{"formula": "clean Si(001)-2×1, strained by +3.0% in its plane", "case": "reaction Sb (adatom) + Si (top layer) → Sb (top layer) + Si (adatom) (incorporation of an adatom), computational cell spanning 2.51 nm^2", "xc": "r2SCAN+rVV10", "remark": "a bare dimer is flat rather than buckled in some state; on this stretched face a flat dimer may be lower", "mean length of the Sb atom's bonds to the host (as an adatom) [Å]": 2.59, "mean length of the Sb atom's bonds to the host (in the top layer) [Å]": 2.65}
{"formula": "clean Ge(001) 2×1", "case": "reaction Sb (adatom) + Ge (top layer) → Sb (top layer) + Ge (adatom) (incorporation of an adatom), 2.56 nm² simulation cell", "xc": "r2SCAN+rVV10", "average bond length between the Sb adatom and the host atoms [Å]": 2.68, "mean antimony–host bond length with antimony in the outermost layer [Å]": 2.68}